Calculated properties

The (010) surface of MoCS (Cmc21) (10.1 Å film) was studied in DFT-r2SCAN, where its work function equals 4.66 eV.